Co3Fe (#221); AM05 (remark: doubtful: it includes the strain energy of another functional's geometry); energy of mixing from Fe and Co in the Fm-3m structure -3.188 meV/atom
CoFe7 (#225); HSE06 (remark: doubtful: it includes the strain energy of another functional's geometry); energy of mixing from Fe and Co in the Fm-3m structure -1294 meV/atom